Computed values

formula  space group  system  method  remark  result  expt.
Cd2SSe  P3m1  neutral Se interstitial, 36-atom cell  r²SCAN  -  calculated maximum gap around the Fermi energy 0.899 eV; calculated highest occupied to lowest unoccupied eigenvalue gap 0.899 eV  -
boron nitride  Fmm2  isolated sheet, 5-layer  optB88-vdW  -  energy of cleavage 0.46 J m⁻²  -
CN2NbTa2  Amm2  (010) surface, t_film = 9.2 Å  r²SCAN  -  average DOS within approximately ±0.2 eV of the Fermi level 0.425 states/eV per atom  -
Al3As6Ga2In  Pm  Ga-site Pb (Pb_Ga) (site 1 of 2), 1 in every 4 substituted  TPSS  doubtful: it includes the strain energy of another functional's geometry  energy of substitution 1.63 eV  -
SnSiO4  Cmmm  (010) surface, 9.8 Å film  DFT-LDA  -  conduction band minimum below the vacuum level 6.16 eV  -
magnesium metasilicate  C2/m  -  HSE06@PBE  -  calculated maximum gap around the Fermi energy 6.563 eV; calculated highest occupied to lowest unoccupied eigenvalue gap 6.563 eV  MgSiO3 (enstatite, Pbca): band gap = 8.8 eV (300 K, normal-incidence specular reflectance)
Al3As4Ga2Sb  R3m  -  PET-OMAD-S (machine-learned potential)  -  bulk elastic modulus 60 GPa  -
PdPtSTe  Pmm2  neutral Te monovacancy (V_Te), 32-atom simulation cell  GGA-PBE  -  average DOS within approximately ±0.4 eV of the Fermi level 0.319 states/eV per atom  -
zinc-blende BP  F-43m  (110) surface, 8.0 Å film  HSE  -  calculated band gap Eg 1.39 eV  bulk BP (adamantine, F-43m): band gap = 2.0 eV (300 K)
Cu5Ni2  C2/m  (100) surface, t_film = 4.1 Å  r²SCAN  -  work function φ 4.54 eV  -
Sc2Ge2Te5  P-3m1  neutral Te vacancy (next to 3 Ge and 3 Sc), 36-atom cell  rev-vdW-DF2  -  average outward movement of the atoms coordinating the defect site -0.198 Å; maximum host-atom displacement Δr_max 0.576 Å  -
Cd8SSe3Te4  P3m1  -  PET-MAD-S 1.6 (machine-learned potential)  -  formation enthalpy -0.65 eV per atom  -